{"formula": "AgIn", "sg": "#187", "case": "+0.75% uniaxial strain along [11-20]", "xc": "PBE", "computed band gap [eV]": 0.00}
{"formula": "Ge3Si2C", "sg": "#156", "xc": "GFN1-xTB (tight binding)", "N(E) within ~0.2 eV of EF [states/eV per atom]": 0.096, "G_VRH [GPa]": 25.81, "Young's modulus (Voigt–Reuss–Hill average) [GPa]": 70.72, "single-crystal elastic constant C11 [GPa]": 115.9, "single-crystal elastic constant C12 [GPa]": 89.14, "single-crystal elastic constant C13 [GPa]": 57.10}